Relaxed structures from a DFT study of interstitial Si near the interface of HfO2/SiO2 on Si(001)

They can include metastable forms and reference structures, such as a clean host or a free molecule. Learned potentials proposed many of the starting structures, and made any amorphous part.

A periodic cell (H4Hf33O130Si123), relaxed in r2SCAN:
290
Lattice="10.8885 0 0 0 10.8885 0 1.0762 -0.3654 37.9438" pbc="T T T"
O 2.843 2.748 0.157
O 8.308 8.122 0.21
Si 4.026 3.87 0.292
Si 9.45 9.279 0.28
Si 1.582 1.751 0.435
Si 1.998 7.064 0.381
Si 4.099 9.405 0.413
Si 7.184 6.985 0.5
Si 7.503 1.803 0.565
Si 9.174 3.588 0.603
Si 0.237 8.161 1.546
Si 2.823 0.067 1.611
Si 5.67 2.793 1.649
Si 8.479 0.035 1.721
Si 3.025 5.48 1.722
Si 5.625 8.216 1.744
Si 8.3 5.397 1.791
Si 0.091 2.785 1.862
Si 4.267 1.393 2.972
Si 9.778 6.806 2.993
Si 1.527 9.546 2.994
Si 7.028 9.589 3.047
Si 1.556 4.177 3.07
Si 4.339 6.821 3.126
Si 9.779 1.31 3.196
Si 6.922 4.116 3.152
Si 5.624 0.044 4.38
Si 8.344 2.723 4.435
Si 2.925 2.755 4.369
Si 0.21 5.508 4.437
Si 2.909 8.206 4.379
Si 8.4 8.181 4.363
Si 0.257 -0.037 4.487
Si 5.644 5.482 4.526
Si 1.605 1.387 5.78
Si 6.977 1.381 5.773
Si 4.248 4.098 5.791
Si 9.729 4.106 5.766
Si 1.566 6.865 5.773
Si 7.055 6.85 5.796
Si 9.734 9.514 5.785
Si 4.281 9.557 5.755
Si 2.949 0.032 7.149
Si 8.363 0.017 7.099
Si 0.21 2.744 7.12
Si 5.633 2.747 7.126
Si 2.911 5.493 7.121
Si 5.659 8.206 7.125
Si 8.391 5.465 7.153
Si 0.206 8.178 7.152
Si 4.314 1.391 8.509
Si 9.715 1.378 8.467
Si 1.562 4.133 8.469
Si 6.995 4.098 8.484
Si 4.293 6.828 8.485
Si 9.746 6.824 8.52
Si 1.569 9.545 8.491
Si 7.029 9.565 8.481
Si 5.697 0.036 9.85
Si 11.055 -0.005 9.819
Si 8.34 2.723 9.839
Si 2.954 2.802 9.809
Si 5.65 5.463 9.849
Si 11.103 5.459 9.862
Si 2.952 8.2 9.852
Si 8.371 8.2 9.85
Si 1.565 1.403 11.05
Si 4.313 4.113 11.247
Si 9.684 4.107 11.167
Si 1.583 6.834 11.204
Si 6.999 6.844 11.195
Si 4.365 9.554 11.191
Si 7.022 1.367 11.274
Si 9.7 9.551 11.252
Si 2.986 0.127 12.378
Si 11.049 2.671 12.401
Si 8.36 5.505 12.543
Si 5.669 2.74 12.636
Si 2.964 5.518 12.579
Si 5.697 8.189 12.621
Si 11.104 8.188 12.561
Si 8.322 -0.033 12.687
Si 1.51 4.056 13.676
Si 1.686 9.626 13.685
Si 4.276 1.342 13.946
Si 9.783 1.336 13.901
Si 9.738 6.842 13.944
Si 7.029 4.151 13.954
Si 4.276 6.896 14.017
Si 7.004 9.489 14.164
Si 0.564 0.182 15.109
Si 2.586 2.545 15.05
Si 8.718 3.004 15.124
Si 10.939 5.193 15.068
Si 3.289 8.748 15.137
Si 5.081 10.401 15.229
Si 5.872 5.74 15.291
Si 8.236 7.849 15.491
O 1.556 1.39 15.599
O 9.837 4.094 15.654
O 7.048 6.766 15.777
H 0.833 5.79 16.174
O 8.069 2.268 16.426
O 2.929 3.446 16.363
O 11.185 10.182 16.471
H 5.333 -0.084 16.643
O 2.463 8.536 16.569
O 5.173 5.276 16.687
O 8.889 8.074 16.997
Si 1.288 9.286 17.411
Si 2.526 3.421 17.928
Si 7.838 2.674 17.967
O 10.002 5.891 18.047
O 6.406 3.426 18.069
Si 5.29 4.595 18.135
O 1.021 4.001 18.183
Si 9.807 7.486 18.214
O 11.255 8.201 18.169
O 2.63 1.891 18.407
O 9.179 3.448 18.464
O 2.033 10.208 18.506
O 3.781 4.208 18.622
Si 10.43 4.473 18.726
O 7.616 1.325 18.797
Si 2.057 0.709 19.318
O 5.9 5.587 19.27
O 11.414 1.137 19.7
O 9.14 7.768 19.69
O 6.635 10.093 19.987
Si 7.562 0.533 20.182
O 10.535 4.657 20.316
O 9.116 0.147 20.523
O 2.969 0.547 20.637
Si 6.285 5.195 20.796
Si 10.453 0.928 20.963
O 7.721 4.555 21.114
Si 9.26 7.935 21.297
Hf 6.022 8.816 21.318
O 7.008 1.39 21.438
O 5.185 4.14 21.383
O 6.247 6.654 21.529
O 3.25 5.852 21.58
O 10.069 2.294 21.79
Hf 9.534 4.298 21.933
O 4.155 8.369 21.924
O 10.287 8.959 21.869
O 2.721 3.229 22
O 7.842 8.447 21.986
Si 3.789 4.418 22.114
O 9.358 6.53 22.15
O 1.613 7.86 22.098
O 11.314 0.273 22.182
Si 3.037 7.254 22.337
Hf 2.93 1.158 22.501
O 5.83 10.112 22.848
O 11.15 4.713 23.146
Hf 0.795 9.339 23.185
Hf 7.48 6.665 23.3
Hf 6.8 1.003 23.356
O 2.74 10.166 23.422
O 4.62 1.67 23.507
O 1.48 1.88 23.632
O 8.448 2.549 23.709
O 3.759 4.582 23.773
O 6.348 5.021 23.767
O 8.533 -0.099 23.854
Hf 10.349 1.509 23.901
O 8.737 5.148 24.04
O 3.312 7.179 23.988
O 5.816 7.606 24.115
Hf 4.42 9.167 24.128
Hf 1.776 3.811 24.166
Hf 10.481 6.141 24.563
O 11.475 7.915 24.674
O 8.425 7.966 24.665
O 10.998 -0.198 24.756
Hf 7.457 3.78 25.034
Hf 4.955 5.897 24.99
Si 8.065 9.64 24.973
O 6.59 1.817 25.236
O 10.967 2.954 25.267
O 1.313 5.471 25.37
O 4.65 -0.118 25.462
Hf 4.551 2.199 25.6
O 2.704 2.979 25.809
O 5.481 3.994 25.931
O 3.642 8.608 25.981
Hf 2.1 7.256 26.1
O 6.764 6.192 26.282
O 9.075 9.565 26.323
O 9.772 6.118 26.385
O 3.67 5.944 26.502
Hf 10.831 10.489 26.812
O 1.742 0.754 26.948
O 7.939 3.735 26.949
Hf 6.288 10.616 26.918
Hf 8.393 7.521 26.952
O 1.383 9.042 27.032
O 10.052 1.431 27.099
Hf 3.285 10.265 27.133
Hf 0.998 2.66 27.173
O 4.661 1.255 27.414
O 6.929 8.834 27.663
Hf 6.536 4.963 27.956
O 7.212 1.142 28.102
O 1.891 6.806 28.117
O 10.388 3.91 28.185
O 10.015 7.772 28.22
Hf 8.842 2.437 28.341
O 2.267 3.768 28.322
O 4.919 3.867 28.6
Hf 3.434 5.451 28.55
O 8.101 6.099 28.588
O 5.21 6.549 28.756
Hf 10.036 5.769 28.928
O 10.671 10.275 28.872
Hf 0.857 8.451 29.091
O 2.839 9.662 29.068
Hf 5.593 1.957 29.221
Hf 5.651 8.516 29.265
O 0.901 1.866 29.382
O 7.302 3.45 29.425
O 5.465 -0.191 29.763
O 3.712 1.591 29.949
Hf 2.313 2.992 30.231
O 11.177 6.834 30.248
O 9.24 1.857 30.254
O 7.274 8.284 30.302
O 2.877 5.12 30.408
Hf 10.869 0.466 30.596
Hf 3.682 10.485 30.663
O 9.549 4.675 30.79
O 4.501 8.607 30.987
O 11.693 9.343 30.958
O 5.832 2.558 31.28
Hf 7.907 3.228 31.414
O 1.895 0.854 31.64
O 1.034 3.719 31.707
Si 7.646 8.422 31.855
Si 10.562 4.519 32.042
O 3.462 3.397 32.116
O 7.081 4.93 32.093
O 9.118 7.849 32.115
Hf 11.101 7.859 32.208
O 9.854 0.12 32.299
O 2.39 7.228 32.273
O 7.435 9.957 32.313
Si 4.794 2.612 32.532
Hf 2.502 5.209 32.497
O 7.775 1.705 32.651
O 11.194 5.818 32.744
O 6.49 7.59 32.738
O 4.206 1.108 32.846
O 3.149 9.844 32.772
Si 8.375 0.241 32.934
O 4.712 5.947 32.95
Si 2.677 0.479 33.04
Hf 4.058 7.968 32.961
O 9.724 3.585 33.105
Si 6.367 5.951 33.088
O 5.41 3.299 33.875
O 11.135 8.755 33.97
O 1.871 0.802 34.359
O 2.436 5.213 34.457
O 7.157 5.851 34.517
O 8.222 0.06 34.56
Si 9.941 3.441 34.766
O 3.418 7.635 34.84
O 11.473 2.907 35.109
O 8.753 2.503 35.291
O 9.59 4.912 35.32
O 9.236 7.467 35.27
O 3.457 2.54 35.356
Si 5.085 2.795 35.401
Si 10.727 8.15 35.397
Si 1.919 1.981 35.479
Si 8.446 6.069 35.49
Si 2.439 6.481 35.459
Si 7.777 1.23 35.578
O 6.163 1.562 35.558
O 11.816 7.007 35.747
O 5.42 3.814 36.632
O 10.781 9.239 36.631
O 1.83 1.288 36.941
O 2.853 5.903 36.926
O 7.819 6.015 36.99
O 8.133 0.765 37.077
H 5.824 9.605 37.144
H 10.747 3.652 37.226
O 4.09 7.904 37.892

A periodic cell (H4Hf33O130Si123, charge +3, net moment 1 μB), relaxed in r2SCAN:
290
Lattice="10.8885 0 0 0 10.8885 0 1.0762 -0.3654 37.9438" pbc="T T T"
O 2.88 2.769 0.159
O 8.34 8.138 0.181
Si 4.06 3.891 0.31
Si 9.481 9.295 0.276
Si 2.034 7.083 0.38
Si 4.123 9.429 0.411
Si 1.619 1.778 0.461
Si 7.212 7.008 0.486
Si 7.531 1.82 0.582
Si 9.2 3.602 0.609
Si 2.848 0.08 1.627
Si 0.261 8.168 1.551
Si 8.501 0.044 1.73
Si 5.694 2.802 1.67
Si 3.046 5.496 1.738
Si 5.648 8.23 1.741
Si 8.319 5.412 1.789
Si 0.113 2.804 1.882
Si 4.286 1.403 2.983
Si 9.795 6.815 2.99
Si 1.545 9.556 2.997
Si 7.048 9.597 3.047
Si 1.576 4.193 3.08
Si 4.362 6.838 3.128
Si 9.798 1.32 3.202
Si 6.944 4.132 3.158
Si 5.641 0.049 4.391
Si 8.359 2.731 4.449
Si 2.939 2.761 4.385
Si 0.218 5.515 4.45
Si 2.924 8.215 4.391
Si 8.414 8.185 4.372
Si 0.269 -0.034 4.498
Si 5.655 5.49 4.536
Si 1.614 1.39 5.786
Si 6.99 1.384 5.78
Si 4.261 4.104 5.798
Si 9.742 4.111 5.775
Si 1.577 6.868 5.778
Si 7.066 6.854 5.8
Si 9.744 9.516 5.79
Si 4.295 9.564 5.761
Si 8.368 0.011 7.114
Si 0.218 2.741 7.137
Si 5.64 2.747 7.139
Si 2.915 5.488 7.136
Si 5.666 8.204 7.14
Si 2.955 0.032 7.163
Si 8.395 5.464 7.166
Si 0.21 8.176 7.164
Si 4.317 1.393 8.514
Si 9.718 1.373 8.473
Si 1.566 4.128 8.483
Si 7 4.096 8.492
Si 4.298 6.822 8.488
Si 9.747 6.822 8.527
Si 1.572 9.541 8.493
Si 7.032 9.558 8.495
Si 11.053 -0.016 9.832
Si 2.955 2.793 9.833
Si 5.695 0.034 9.861
Si 8.341 2.715 9.854
Si 5.647 5.453 9.866
Si 11.096 5.451 9.878
Si 2.946 8.187 9.858
Si 8.367 8.184 9.875
Si 1.561 1.387 11.059
Si 9.679 4.097 11.182
Si 1.577 6.823 11.208
Si 6.992 6.822 11.216
Si 4.357 9.542 11.179
Si 7.019 1.363 11.281
Si 4.316 4.104 11.267
Si 9.699 9.539 11.262
Si 2.971 0.095 12.389
Si 11.049 2.658 12.419
Si 2.951 5.506 12.593
Si 8.339 5.465 12.583
Si 5.676 8.186 12.62
Si 11.096 8.167 12.578
Si 8.314 -0.041 12.691
Si 5.67 2.727 12.664
Si 1.51 4.037 13.696
Si 1.671 9.604 13.705
Si 4.27 1.309 13.935
Si 9.774 1.323 13.903
Si 9.724 6.816 13.949
Si 7.015 4.114 14.025
Si 4.244 6.912 14.009
Si 6.981 9.487 14.149
Si 0.544 0.169 15.122
Si 2.59 2.502 15.053
Si 10.934 5.173 15.081
Si 8.732 2.958 15.192
Si 3.265 8.75 15.183
Si 5.072 10.392 15.246
Si 5.833 5.761 15.285
Si 8.204 7.851 15.457
O 1.545 1.368 15.616
O 9.854 4.06 15.703
O 7.029 6.762 15.769
H 0.857 5.79 16.154
O 3.006 3.345 16.385
O 8.177 2.174 16.525
O 11.143 10.179 16.484
O 2.443 8.569 16.626
H 5.344 -0.077 16.652
O 5.066 5.391 16.681
O 8.842 8.122 16.962
Si 1.232 9.29 17.442
Si 2.529 3.39 17.922
O 6.403 3.508 17.865
O 9.951 5.89 17.885
Si 7.803 2.707 17.997
O 1.001 3.971 18.068
Si 5.254 4.624 18.07
Si 9.743 7.476 18.147
O 11.189 8.194 18.183
O 2.589 1.9 18.524
O 9.134 3.49 18.557
O 3.772 4.207 18.621
Si 10.431 4.506 18.582
O 1.914 10.224 18.574
O 7.406 1.516 18.998
O 5.927 5.556 19.235
Si 1.965 0.713 19.391
O 9.017 7.637 19.624
O 11.342 1.193 19.804
O 6.535 10.145 20.079
O 10.652 4.837 20.154
Si 7.419 0.611 20.311
O 8.991 0.278 20.587
O 2.848 0.501 20.734
Si 6.241 5.236 20.771
Si 10.33 1.037 21.025
Si 9.241 7.968 21.192
O 7.721 4.817 21.29
Hf 5.917 8.798 21.337
O 5.192 4.149 21.377
O 6.061 6.673 21.518
O 10.346 9.038 21.47
O 6.905 1.329 21.673
O 3.163 5.817 21.659
O 9.992 2.459 21.816
Hf 9.703 4.492 21.759
O 7.803 8.399 21.936
O 2.767 3.189 22.039
O 4.011 8.353 21.958
Si 3.802 4.401 22.13
O 9.454 6.632 22.178
O 1.456 7.804 22.237
O 11.09 0.368 22.314
Si 2.904 7.232 22.381
Hf 2.933 1.109 22.578
O 5.624 10.074 22.844
O 11.214 4.745 23.103
Hf 7.47 6.501 23.139
Hf 11.377 9.335 23.147
O 2.6 10.157 23.537
Hf 6.594 0.853 23.554
O 4.624 1.664 23.624
O 1.552 1.927 23.712
O 3.816 4.553 23.81
O 6.366 4.948 23.844
Hf 10.416 1.684 23.942
O 8.777 4.932 23.926
O 8.389 2.11 23.976
O 3.251 7.163 24.043
O 5.82 7.576 24.063
Hf 4.283 9.096 24.12
Hf 1.819 3.885 24.175
Si 8.833 9.293 24.536
Hf 10.401 6.085 24.589
O 8.475 7.572 24.671
O 11.376 7.887 24.697
O 10.863 -0.001 24.846
O 7.433 10.238 24.818
Hf 7.501 3.659 25.027
Hf 4.99 5.933 25.019
O 10.974 3.074 25.321
O 1.297 5.493 25.358
O 4.743 -0.222 25.521
O 6.51 1.753 25.458
Hf 4.499 2.343 25.649
O 2.653 3.068 25.888
O 5.522 4.026 26.012
Hf 2.042 7.271 26.05
O 3.618 8.602 26.051
O 9.254 9.308 26.194
O 6.687 6.239 26.35
O 3.656 5.953 26.506
O 9.765 5.976 26.451
Hf 6.398 -0.146 26.794
Hf 10.783 10.49 26.834
O 7.951 3.733 26.942
Hf 8.392 7.46 26.872
O 1.742 0.739 26.966
O 1.312 9.048 26.968
O 10.037 1.444 27.167
Hf 0.996 2.663 27.198
Hf 3.259 10.287 27.161
O 4.604 1.4 27.391
O 6.955 8.856 27.472
Hf 6.523 4.966 27.941
O 1.762 6.733 28.068
O 7.154 1.121 28.202
O 10.41 3.874 28.238
O 9.959 7.742 28.205
O 5.013 10.067 28.275
Hf 8.857 2.492 28.366
O 2.289 3.691 28.393
Hf 3.329 5.443 28.514
O 4.887 3.864 28.649
O 8.069 6.083 28.6
O 5.17 6.497 28.783
Hf 10.029 5.782 28.909
O 10.583 10.248 28.93
Hf 11.682 8.431 29.035
O 2.662 9.473 28.951
Hf 5.554 2.085 29.184
Hf 5.768 8.369 29.171
O 0.998 1.782 29.437
O 7.297 3.468 29.427
O 3.834 1.278 30.003
O 11.158 6.887 30.246
O 9.273 1.877 30.26
Hf 2.402 2.905 30.303
O 7.346 8.377 30.262
O 2.911 5.105 30.397
Hf 10.824 0.496 30.608
Hf 3.184 10.28 30.652
O 9.596 4.689 30.787
O 4.618 8.902 30.854
O 1.077 9.411 30.936
O 5.867 2.499 31.277
Hf 7.945 3.256 31.433
O 1.933 0.918 31.726
O 1.102 3.725 31.669
Si 7.715 8.486 31.83
Si 10.635 4.538 32.026
O 3.556 3.387 32.084
O 7.102 4.951 32.053
O 9.205 7.952 32.064
O 2.521 7.278 32.198
Hf 11.194 7.887 32.203
O 9.878 0.098 32.315
O 7.45 10.011 32.288
Hf 2.615 5.239 32.474
Si 4.869 2.595 32.579
O 7.84 1.74 32.66
O 11.296 5.854 32.691
O 6.54 7.622 32.659
O 3.141 9.859 32.791
O 4.768 5.995 32.91
Si 8.401 0.263 32.964
O 4.272 1.142 33.015
Hf 4.146 8.021 32.988
Si 2.759 0.522 33.121
O 9.791 3.622 33.093
Si 6.424 5.983 33.062
O 5.467 3.36 33.884
O 11.207 8.767 33.949
O 1.917 0.807 34.42
O 2.511 5.257 34.421
O 7.22 5.909 34.473
O 8.23 0.074 34.572
Si 9.994 3.465 34.771
O 3.498 7.655 34.799
O 11.53 2.946 35.098
O 9.301 7.493 35.23
O 8.806 2.514 35.263
O 9.632 4.941 35.3
O 3.493 2.599 35.361
Si 5.125 2.842 35.42
Si 10.785 8.178 35.392
Si 1.964 2.019 35.513
Si 8.499 6.106 35.479
Si 2.504 6.5 35.453
Si 7.811 1.263 35.593
O 6.203 1.607 35.55
O 11.888 7.039 35.71
O 5.462 3.852 36.65
O 10.832 9.257 36.623
O 2.918 5.927 36.907
O 1.862 1.333 36.968
O 7.852 6.054 36.961
O 8.168 0.797 37.082
H 5.843 9.634 37.141
H 10.763 3.654 37.223
O 4.112 7.929 37.882

A periodic cell (H4Hf33O130Si123, charge +2), relaxed in HSE06:
290
Lattice="10.8885 0 0 0 10.8885 0 1.0762 -0.3654 37.9438" pbc="T T T"
O 2.883 2.746 0.166
O 8.342 8.122 0.191
Si 4.056 3.871 0.345
Si 9.479 9.279 0.311
Si 2.03 7.08 0.411
Si 4.116 9.417 0.447
Si 1.626 1.759 0.491
Si 7.21 7.002 0.518
Si 7.522 1.808 0.624
Si 9.185 3.581 0.652
Si 0.256 8.156 1.574
Si 8.495 0.025 1.75
Si 2.844 0.067 1.655
Si 5.686 2.789 1.697
Si 3.04 5.483 1.749
Si 8.31 5.403 1.811
Si 5.643 8.217 1.762
Si 0.114 2.787 1.896
Si 4.281 1.391 3.011
Si 9.789 6.803 3.014
Si 1.54 9.544 3.022
Si 1.569 4.183 3.099
Si 4.358 6.822 3.147
Si 7.041 9.584 3.072
Si 9.796 1.305 3.218
Si 6.938 4.122 3.18
Si 5.635 0.036 4.403
Si 8.356 2.717 4.45
Si 2.931 2.753 4.393
Si 2.921 8.2 4.398
Si 8.408 8.173 4.381
Si 0.215 5.504 4.459
Si 5.65 5.478 4.549
Si 0.264 10.843 4.511
Si 1.61 1.381 5.797
Si 6.986 1.375 5.788
Si 4.253 4.093 5.809
Si 9.737 4.098 5.782
Si 7.062 6.845 5.813
Si 1.572 6.859 5.788
Si 9.737 9.505 5.801
Si 4.288 9.55 5.773
Si 8.363 0.004 7.11
Si 0.213 2.731 7.133
Si 5.635 2.737 7.135
Si 2.908 5.48 7.132
Si 5.661 8.195 7.138
Si 2.951 0.023 7.16
Si 8.392 5.453 7.162
Si 0.205 8.166 7.162
Si 4.313 1.384 8.514
Si 9.713 1.364 8.471
Si 1.56 4.12 8.48
Si 6.995 4.086 8.49
Si 4.291 6.813 8.486
Si 9.743 6.811 8.527
Si 1.567 9.533 8.492
Si 7.028 9.551 8.492
Si 5.691 0.027 9.848
Si 11.048 -0.024 9.816
Si 8.337 2.707 9.838
Si 2.949 2.786 9.818
Si 5.641 5.444 9.848
Si 2.942 8.18 9.844
Si 11.092 5.442 9.865
Si 8.363 8.178 9.859
Si 1.553 1.382 11.046
Si 9.674 4.087 11.169
Si 1.572 6.816 11.196
Si 6.984 6.815 11.197
Si 4.35 9.537 11.168
Si 9.695 9.533 11.248
Si 7.016 1.357 11.268
Si 4.31 4.099 11.252
Si 2.965 0.089 12.361
Si 11.041 2.651 12.396
Si 8.333 5.462 12.547
Si 5.664 2.721 12.636
Si 2.948 5.502 12.572
Si 5.671 8.179 12.592
Si 11.092 8.162 12.553
Si 8.312 -0.046 12.668
Si 1.507 4.029 13.673
Si 1.665 9.602 13.685
Si 4.265 1.303 13.906
Si 9.767 1.321 13.889
Si 9.714 6.81 13.919
Si 7.01 4.115 13.992
Si 4.244 6.908 13.99
Si 6.979 9.476 14.119
Si 2.589 2.493 15.02
Si 10.919 5.164 15.04
Si 0.544 0.171 15.09
Si 3.269 8.751 15.148
Si 8.719 2.962 15.158
Si 5.071 10.383 15.202
Si 5.838 5.761 15.251
Si 8.198 7.844 15.423
O 1.544 1.366 15.59
O 9.839 4.061 15.678
O 7.026 6.76 15.753
H 0.832 5.779 16.122
O 3.005 3.324 16.366
O 8.154 2.197 16.505
O 11.152 10.194 16.468
H 5.339 -0.091 16.611
O 2.459 8.593 16.609
O 5.081 5.375 16.655
O 8.843 8.115 16.935
Si 1.242 9.304 17.412
Si 2.529 3.389 17.895
O 6.41 3.523 17.908
O 9.964 5.9 17.883
Si 7.808 2.718 17.978
O 1.008 3.979 18.056
Si 5.25 4.633 18.05
Si 9.754 7.488 18.114
O 11.197 8.206 18.152
O 2.576 1.912 18.531
O 9.141 3.495 18.538
O 3.77 4.207 18.594
Si 10.437 4.509 18.558
O 1.908 10.228 18.569
O 7.423 1.524 18.986
O 5.896 5.582 19.224
Si 1.957 0.716 19.38
O 9.04 7.652 19.605
O 11.338 1.186 19.812
O 10.646 4.823 20.138
O 6.523 10.162 20.069
Si 7.414 0.622 20.295
O 8.98 0.28 20.583
O 2.838 0.515 20.73
Si 6.224 5.263 20.752
Si 10.314 1.041 21.019
Si 9.247 7.971 21.171
O 7.705 4.86 21.284
Hf 5.913 8.811 21.321
O 5.186 4.177 21.375
O 6.04 6.694 21.508
O 10.342 9.038 21.481
O 6.902 1.328 21.665
Hf 9.692 4.499 21.735
O 3.155 5.838 21.659
O 9.976 2.463 21.806
O 7.8 8.39 21.904
O 4.011 8.373 21.959
O 2.778 3.211 22.052
Si 3.801 4.429 22.131
O 9.458 6.638 22.167
O 1.459 7.824 22.24
O 11.049 0.373 22.322
Si 2.903 7.253 22.379
Hf 2.941 1.13 22.564
O 5.638 10.076 22.844
O 11.192 4.725 23.099
Hf 7.464 6.512 23.118
Hf 11.372 9.351 23.147
Hf 6.601 0.86 23.549
O 2.606 10.182 23.525
O 4.629 1.667 23.628
O 1.54 1.939 23.681
O 3.811 4.581 23.806
O 6.364 4.965 23.845
Hf 10.413 1.701 23.93
O 8.765 4.948 23.908
O 8.385 2.133 23.974
O 3.251 7.183 24.038
O 5.814 7.58 24.062
Hf 4.282 9.109 24.111
Hf 1.817 3.89 24.173
Si 8.84 9.299 24.539
Hf 10.397 6.104 24.553
O 8.465 7.588 24.656
O 11.377 7.904 24.696
O 7.447 10.256 24.823
O 10.845 0.019 24.85
Hf 7.499 3.68 25.025
Hf 4.991 5.941 25.018
O 10.99 3.07 25.326
O 1.293 5.512 25.33
O 6.512 1.763 25.449
O 4.748 -0.217 25.527
Hf 4.508 2.335 25.655
O 2.658 3.062 25.875
O 5.521 4.031 26.002
Hf 2.041 7.276 26.048
O 3.603 8.619 26.035
O 9.261 9.305 26.196
O 9.745 5.979 26.398
O 6.69 6.239 26.353
O 3.654 5.964 26.504
Hf 6.399 -0.147 26.802
Hf 10.788 10.497 26.833
O 7.941 3.729 26.947
Hf 8.405 7.453 26.865
O 1.742 0.742 26.965
O 1.314 9.055 26.975
O 10.052 1.451 27.189
Hf 1 2.666 27.201
Hf 3.256 10.286 27.164
O 4.622 1.396 27.398
O 6.972 8.861 27.484
Hf 6.529 4.97 27.939
O 1.793 6.755 28.075
O 7.153 1.125 28.211
O 10.405 3.889 28.248
O 9.983 7.711 28.196
O 5.013 10.048 28.259
Hf 8.856 2.498 28.373
O 2.292 3.693 28.396
Hf 3.337 5.444 28.517
O 4.899 3.869 28.643
O 8.074 6.087 28.597
O 5.176 6.5 28.784
O 10.586 10.241 28.929
Hf 10.023 5.781 28.953
Hf 11.69 8.433 29.039
O 2.654 9.502 28.959
Hf 5.561 2.094 29.196
Hf 5.78 8.371 29.178
O 7.302 3.472 29.439
O 1.004 1.785 29.453
O 3.843 1.286 30.009
O 9.273 1.879 30.259
Hf 2.406 2.913 30.316
O 11.163 6.896 30.255
O 7.348 8.388 30.281
O 2.917 5.094 30.398
Hf 10.823 0.494 30.608
Hf 3.187 10.288 30.667
O 9.609 4.687 30.821
O 4.62 8.912 30.847
O 1.078 9.415 30.94
O 5.872 2.507 31.292
Hf 7.949 3.258 31.452
O 1.942 0.916 31.735
O 1.115 3.732 31.685
Si 7.728 8.491 31.844
O 3.567 3.394 32.088
Si 10.65 4.535 32.059
O 7.112 4.952 32.077
O 9.218 7.958 32.058
O 2.537 7.284 32.213
Hf 11.205 7.894 32.228
O 9.883 0.105 32.314
O 7.467 10.01 32.309
Hf 2.63 5.247 32.489
Si 4.873 2.599 32.596
O 7.855 1.737 32.659
O 11.315 5.859 32.695
O 6.559 7.624 32.672
O 3.153 9.866 32.797
O 4.788 6.01 32.923
Si 8.415 0.266 32.981
O 4.273 1.144 33.011
Hf 4.158 8.026 33.014
Si 2.765 0.527 33.134
O 9.818 3.624 33.126
Si 6.442 5.989 33.084
O 5.462 3.352 33.903
O 11.19 8.77 33.966
O 1.92 0.811 34.426
O 2.533 5.275 34.426
O 7.234 5.917 34.49
O 8.244 0.081 34.584
Si 10.011 3.46 34.81
O 3.513 7.662 34.81
O 11.545 2.94 35.128
O 9.312 7.481 35.244
O 8.821 2.503 35.269
O 9.632 4.934 35.324
O 3.502 2.58 35.368
Si 5.131 2.828 35.447
Si 10.787 8.178 35.418
O 6.217 1.6 35.546
Si 1.975 2.004 35.543
Si 8.505 6.103 35.513
Si 2.518 6.508 35.473
Si 7.823 1.261 35.618
O 1.013 7.045 35.694
O 5.465 3.828 36.675
O 10.838 9.241 36.65
O 2.917 5.939 36.922
O 1.879 1.306 36.983
O 7.852 6.054 36.982
O 8.171 0.807 37.103
H 10.718 3.612 37.247
H 5.833 9.624 37.174
O 4.103 7.926 37.904
